First-principles data

| Formula | Symmetry | Functional | D(E) averaged from about 0.2 eV below to about 0.2 eV above EF [states/eV per atom] | Voigt–Reuss–Hill shear modulus [GPa] | Young's modulus E in the Hill approximation [GPa] | Polycrystalline Poisson's ratio ν (Hill average) | Longitudinal wave velocity of the polycrystalline aggregate [km/s] | Transverse wave speed cT in a polycrystalline solid [km/s] |
|---|---|---|---|---|---|---|---|---|
| Pt2Pd2Cd | Immm, No. 71 | DFT (PBEsol) | 1.122 | 61.69 | 168.1 | 0.363 | 4.315 | 2.002 |